{"formula": "hydroxylated monoclinic HfO2(-111) surface bearing 2.3 terminal OH, 2.3 bridging OH and 2.3 H2O per nm²", "case": "reaction O-H* + SiCl4 → O-SiCl3* + HCl (first ligand exchange), simulation cell of area 1.31 nm²", "xc": "r²SCAN+rVV10", "remark": "not checked against measurements; other bonds change too", "energy of reaction ΔE_r (reactants and products both separated) [eV]": -0.38}
{"formula": "reaction SiH2I2* → SiHI2* + H* on Si-terminated IrSi(011) (axes b < a < c) precovered with 5.1 F per nm²", "case": "A = 1.57 nm²", "xc": "RPBE//rev-vdW-DF2", "remark": "not checked against measurements; it may split as it lands", "reaction energy with each species adsorbed separately [eV]": -1.40}
{"formula": "surface step NH* + O* → OH* + N* on Si-terminated HfSi(210) (axes b < c < a)", "xc": "RPBE//rev-vdW-DF2", "remark": "not checked against measurements", "reaction energy with each species adsorbed separately [eV]": 0.84}
{"formula": "non-crystalline GeSe", "case": "reaction Ge-Ge + H2O → Ge-OH + H-Ge of one molecule with one Ge-Ge bond, at one 2.65 Å bond selected for low transition-state energy, attacked Ge coordinated by 2 Se and 2 Ge, leaving Ge by 2 Se and 2 Ge, its other bonds at 99°, 108° and 140° to the breaking bond", "xc": "r²SCAN+rVV10", "remark": "this method missed its lab check on reaction energies; a learned potential made the glass", "reaction energy ΔE referenced to the isolated molecule and the bare glass, negative if favorable [eV]": 0.62}
{"formula": "reaction Zr(CH3)Cl3* → ZrCl3* + CH3* on Al-terminated D0₂₃-ZrAl3(110)", "xc": "rev-vdW-DF2", "remark": "this method puts whole depositions too far uphill", "reaction energy with each species adsorbed separately [eV]": 0.48}
{"formula": "dimer-reconstructed Si(100)-(2×1) surface with each dimer atom capped by one F", "case": "etch step (*Si)2(*SiF)CF + F(g) → (*Si)2CF2 + *SiF• (F• breaking the C-Si dimer bond, from the C side; C in place of the reacting Si atom), cell area 1.18 nm²", "xc": "rev-vdW-DF2//r²SCAN+rVV10", "remark": "not checked against measurements; other bonds change too", "ΔE from the separated reactants to the product [eV]": -4.56}
{"formula": "elementary step OC(O)CCO* + * → CC(O)O* + CO* on Ir(100)", "xc": "rev-vdW-DF2", "remark": "not checked against measurements", "reaction energy with each species adsorbed separately [eV]": -0.95}
{"formula": "surface reaction CH2CNCCH2_ads → CH2CNCCH_ads + H_ads on CoSi2(110), Co/Si termination", "xc": "optB88-vdW//rev-vdW-DF2", "remark": "not checked against measurements", "reaction energy with each species adsorbed separately [eV]": 0.57}
{"formula": "O2* → 2 O* on acac-precovered Rh(211) (1.7 acac/nm²)", "case": "1.78 nm² cell, acac: acetylacetonate", "xc": "optB88-vdW//rev-vdW-DF2", "remark": "not checked against measurements; an adsorbed state may be short-lived", "reaction energy with each species adsorbed separately [eV]": -2.46}
{"formula": "reaction N2H4* → 2 NH2* on Ru(10-15) precovered with 1.2 chd per nm²", "case": "1.69 nm² cell, chd: 1,3-cyclohexadiene", "xc": "RPBE//rev-vdW-DF2", "remark": "not checked against measurements", "reaction energy with each species adsorbed separately [eV]": -2.45}
{"formula": "otherwise H-covered Ge(001)-2×1", "case": "reaction SiCl3* + H* → SiCl2* + HCl(g) (elimination from an adsorbed fragment; the group's Cl leaves with the other site's H, and its Si atom bonds to that site) at neighbouring atoms of two dimers in one row (Ge-SiCl3 and Ge-H), 2.56 nm² cell", "xc": "rev-vdW-DF2//r²SCAN+rVV10", "remark": "not checked against measurements", "energy of reaction to the separated products [eV]": 1.63, "reaction energy, final state = products on the surface before desorption [eV]": 1.36, "desorption energy of the gas-phase product [eV]": 0.27}
{"formula": "SiClF3* → SiClF2* + F* on the Mo/Si-terminated (110) surface of tetragonal MoSi2", "xc": "rev-vdW-DF2", "remark": "not checked against measurements", "reaction energy with each species adsorbed separately [eV]": -0.65}
{"formula": "reaction Cu(CH3NC(CH2)NCH3)* → Cu* + CH3NC(CH2)NCH3* on Al/Cu-terminated θ-CuAl2(101)", "xc": "rev-vdW-DF2", "remark": "this method puts whole depositions too far uphill", "reaction energy with each species adsorbed separately [eV]": -0.02}
{"formula": "the reaction Ru(Me-amd)2* + H* → Ru(Me-amd)* + HMe-amd* on Al/Ru-terminated RuAl(110)", "case": "HMe-amd: N,N'-dimethylacetamidine, Me-amd: N,N'-dimethylacetamidinate", "xc": "r²SCAN+rVV10//rev-vdW-DF2", "remark": "this method puts whole depositions too far uphill; the slab's lower magnetic state isn't used", "reaction energy with each species adsorbed separately [eV]": 1.01}
{"formula": "dissociation of adsorbed cyclo[CH(SiH3)CHCHCHCH] into adsorbed cyclo[CH(SiH2)CHCHCHCH] and adsorbed H on the Ni/Si-terminated NiSi(010) slab (axis convention b < a < c)", "xc": "r²SCAN+rVV10//rev-vdW-DF2", "remark": "not checked against measurements", "reaction energy with each species adsorbed separately [eV]": -0.50}
{"formula": "SiH2Br* → SiH2* + Br* on the Sc/Si-terminated ScSi(010) surface (lattice constants c < a < b)", "xc": "r²SCAN+rVV10//rev-vdW-DF2", "remark": "not checked against measurements; a bond is so stretched that an adsorbate may be little more than its pieces", "reaction energy with each species adsorbed separately [eV]": -0.82}
{"formula": "the reaction SiH3CH3* → CH3* + SiH3* on Si-terminated MnP-type RhSi(011) (axes b < a < c) precovered with 8.8 Cl per nm²", "case": "1.58 nm² cell", "xc": "RPBE//rev-vdW-DF2", "remark": "not checked against measurements; a pose with a barely broken bond is lower; an adsorbed state may be short-lived", "reaction energy with each species adsorbed separately [eV]": 0.95}
{"formula": "low-density amorphous SiO2", "case": "reaction Si-O + H2 → Si-H + H-O of one molecule with one Si-O bond, for cleavage of one 1.62 Å bond selected for a low transition-state energy, where the attacked Si has 4 O neighbors and the departing O has 2 Si neighbors, with an Si–O–Si angle of 129°", "xc": "PBE0-D3(BJ) on r²SCAN+rVV10 geometries", "remark": "the same calculation in r2SCAN+rVV10 missed its lab check on reaction energies; the glass is a bond-switching model", "reaction energy ΔE referenced to the isolated molecule and the bare glass, negative if favorable [eV]": 1.32}
{"formula": "non-crystalline ZnSnO3", "case": "reaction Zn-O + HCl → Zn-Cl + H-O of one molecule with one Zn-O bond, at a representative 1.93 Å Zn–O bond, attacked Zn coordinated by 4 O, leaving O by 3 Zn and 1 Sn at 110°, 119° and 126° to the bond", "xc": "rev-vdW-DF2 on r²SCAN+rVV10 geometries", "remark": "the same calculation in r2SCAN+rVV10 missed its lab check on reaction energies; a learned potential made the glass; other bonds change too; the search is unsure in glasses with a metal; the molecule falls apart with no barrier; the attacked bond doesn't fully break; the energy may include a settling of the glass", "reaction energy ΔE referenced to the isolated molecule and the bare glass, negative if favorable [eV]": 0.81}
{"formula": "reaction Al(N(CH3)2)2(dmap)* → Al(N(CH3)2)(dmap)* + N(CH3)2* on Al/Cu-terminated η2-CuAl(001) (axes b < c < a)", "case": "dmap: 1-dimethylamino-2-propoxide", "xc": "rev-vdW-DF2", "remark": "this method puts whole depositions too far uphill", "reaction energy with each species adsorbed separately [eV]": 0.12}
{"formula": "SiH2I2* → SiH2I* + I* step on CsCl-type RuSi(110) with Ru/Si termination and a CO precoverage of 6.2 nm⁻²", "case": "A = 0.97 nm²", "xc": "optB88-vdW//rev-vdW-DF2", "remark": "not checked against measurements; it may split as it lands", "reaction energy with each species adsorbed separately [eV]": -0.99}
{"formula": "non-crystalline GeSe2", "case": "reaction Ge-Se + H2O → Ge-OH + H-Se of one molecule with one Ge-Se bond, at one 2.4 Å bond picked for a low product, with the attacked Ge bonded to 4 Se, and the leaving Se to 1 Se and 1 Ge at an angle of 108° to the bond", "xc": "rev-vdW-DF2 on r²SCAN+rVV10 geometries", "remark": "the same calculation in r2SCAN+rVV10 missed its lab check on reaction energies; a learned potential made the glass", "reaction energy ΔE referenced to the isolated molecule and the bare glass, negative if favorable [eV]": -0.16}
{"formula": "NH2/NH-terminated β-Si3N4(0001) (6.0 and 6.0 nm⁻², respectively)", "case": "reaction N-H* + N-Ti(NMe2)3* → (N)2Ti(NMe2)2* + HNMe2 (later ligand exchange; following N-H* + Ti(NMe2)4 → N-Ti(NMe2)3* + HNMe2; the grafted Ti is bonded to one NH of the surface), simulation cell of area 1.50 nm²", "xc": "rev-vdW-DF2//r²SCAN+rVV10", "remark": "not checked against measurements", "reaction energy to the separated products, at the best site found [eV]": 0.46}
{"formula": "amorphous MgSiO3", "case": "reaction Mg-O + NH3 → Mg-NH2 + H-O of one molecule with one Mg-O bond, at one 1.88 Å bond picked for a low product, with the attacked Mg bonded to 4 O, and the leaving O to 1 Si and 2 Mg at angles of 118° and 119° to the bond", "xc": "r²SCAN+rVV10", "remark": "this method missed its lab check on reaction energies; a learned potential made the glass; other bonds change too; the search is unsure in glasses with a metal; the attacked bond doesn't fully break", "reaction energy ΔE referenced to the isolated molecule and the bare glass, negative if favorable [eV]": -0.56}